Calculated properties

According to r²SCAN, LaScO3 (I4/mcm) has a ΔEf of -3.8 eV atom⁻¹.

At the GGA-PBE level, simple cubic bismuth shows a density of 9.855 g/cm^3, a mean nearest-neighbour distance of 3.278 Å, a unit-cell edge length a of 3.278 Å and an average nearest-neighbor distance at the 6-coordinate Bi site of 3.278 Å. As measured, Bi (R-3m) has a density of 9.747 g/cm³ (at STP).